Simulation summary

G0W0 from r2SCAN (with r2SCAN's spin-orbit coupling added) gives Rb2SiTe3 (space group C2/m) a theoretical least direct gap by G0W0 with spin-orbit coupling of 2.45 eV and a theoretical excess of the least direct gap over the band gap by G0W0 with spin-orbit coupling of 0.11 eV.
G0W0 from r2SCAN (with r2SCAN's spin-orbit coupling added) gives Hg5Re2O10 (space group P21/c) a theoretical least direct gap by G0W0 with spin-orbit coupling of 3.14 eV and a theoretical excess of the least direct gap over the band gap by G0W0 with spin-orbit coupling of 0.25 eV.
G0W0 from r2SCAN (with r2SCAN's spin-orbit coupling added) predicts that GeSe4SnSr (space group Cc) has a theoretical least direct gap by G0W0 with spin-orbit coupling of 2.33 eV and a theoretical excess of the least direct gap over the band gap by G0W0 with spin-orbit coupling of 0.11 eV.
G0W0 from r2SCAN (with r2SCAN's spin-orbit coupling added) predicts that CaHgCl4 (space group Pc) has a theoretical least direct gap by G0W0 with spin-orbit coupling of 4.18 eV and a theoretical excess of the least direct gap over the band gap by G0W0 with spin-orbit coupling of 0.00 eV.
G0W0 from r2SCAN (with r2SCAN's spin-orbit coupling added) gives KO2Tl (space group R-3m) a theoretical least direct gap by G0W0 with spin-orbit coupling of 2.31 eV and a theoretical excess of the least direct gap over the band gap by G0W0 with spin-orbit coupling of 0.13 eV.
G0W0 from r2SCAN (with r2SCAN's spin-orbit coupling added) gives Se3SiTl2 (space group P-1) a theoretical least direct gap by G0W0 with spin-orbit coupling of 2.59 eV and a theoretical excess of the least direct gap over the band gap by G0W0 with spin-orbit coupling of 0.10 eV.
G0W0 from r2SCAN (with r2SCAN's spin-orbit coupling added) predicts that Ca4Cl5I3 (space group R3) has a theoretical least direct gap by G0W0 with spin-orbit coupling of 6.60 eV and a theoretical excess of the least direct gap over the band gap by G0W0 with spin-orbit coupling of 0.00 eV.
G0W0 from r2SCAN (with r2SCAN's spin-orbit coupling added) gives B9Ba4F12N9Zr (space group C2) a theoretical least direct gap by G0W0 with spin-orbit coupling of 6.84 eV and a theoretical excess of the least direct gap over the band gap by G0W0 with spin-orbit coupling of 0.10 eV.
G0W0 from r2SCAN (with r2SCAN's spin-orbit coupling added) gives I5KO13 (space group C2) a theoretical least direct gap by G0W0 with spin-orbit coupling of 4.71 eV and a theoretical excess of the least direct gap over the band gap by G0W0 with spin-orbit coupling of 0.15 eV.
G0W0 from r2SCAN (with r2SCAN's spin-orbit coupling added) gives CsNaSb2Se4 (space group P2/c) a theoretical least direct gap by G0W0 with spin-orbit coupling of 2.16 eV and a theoretical excess of the least direct gap over the band gap by G0W0 with spin-orbit coupling of 0.03 eV.
G0W0 from r2SCAN (with r2SCAN's spin-orbit coupling added) gives Cs2NbOBr5 (space group I4mm) a theoretical least direct gap by G0W0 with spin-orbit coupling of 3.57 eV and a theoretical excess of the least direct gap over the band gap by G0W0 with spin-orbit coupling of 0.06 eV.
G0W0 from r2SCAN (with r2SCAN's spin-orbit coupling added) gives KAuHg2H2 (space group Immm) a theoretical least direct gap by G0W0 with spin-orbit coupling of 1.87 eV and a theoretical excess of the least direct gap over the band gap by G0W0 with spin-orbit coupling of 0.61 eV.